The recoil ejection of C from the surface of 4H-SiC(0001), with one H on each top Si atom (kick along the outward normal to the C atom, which has 4 C-Si bonds to the surface and lies 2.10 Å below the highest atom, 0.98 nm² cell at 0 K, one trajectory after a recoil of 19.71 eV) was studied in r²SCAN molecular dynamics, where its rise of the C (at 3.08 fs) equals 0.54 Å, its rise of the C (at 6.42 fs) equals 1.07 Å, its rise of the C (at 9.5 fs) equals 1.52 Å, its rise of the C (at 13.89 fs) equals 2.05 Å, its rise of the C (at 18.87 fs) equals 2.54 Å and its rise of the C (at 25.56 fs) equals 3.07 Å.